## Mg2SeS3 (P21)
HSE06 results
calculated E_g^dir: 3.38 eV
calculated band-gap energy (incl. SOC): 3.11 eV